Simulation summary

Q: What does PBEsol on HSE06 geometries give for a defect pair of a hydrogen interstitial and magnesium incorporated on the aluminum sublattice in θ-aluminum(III) oxide (No. 12) (charge +1, spin 1/2, on the Al site with 6 O at a mean 1.93 Å, about C1 symmetry, nucleus: O with 3 Al at 1.77 to 1.87 Å, 2.63 Å from the atom with the most spin) (remark: HSE06, which gave the structure, may spread the hole too far)?
A: The ¹⁷O A_iso is -6.83 MHz, the A_dip(¹⁷O) (A∥ = A_iso + 2A_dip) is -12.1 MHz, the ¹⁷O quadrupolar coupling constant CQ is 2.87 MHz and the N↑ − N↓ in the atom's Voronoi cell is 0.075 electrons.

Task: estimate the PBEsol on HSE06 geometries result for a defect pair of nitrogen incorporated on the oxygen sublattice and barium incorporated on the hafnium sublattice in monoclinic hafnium(IV) oxide (charge +2, spin 1/2, on the O site with 3 Hf at a mean 2.08 Å, about C1 symmetry, nucleus: O with 3 Hf at 2.06 to 2.10 Å, 2.53 Å from the atom with the most spin).
Answer: ¹⁷O A_iso -5.20 MHz, A_dip(¹⁷O) (A∥ = A_iso + 2A_dip) -5.04 MHz, ¹⁷O quadrupolar coupling constant CQ -0.89 MHz and N↑ − N↓ in the atom's Voronoi cell 0.031 electrons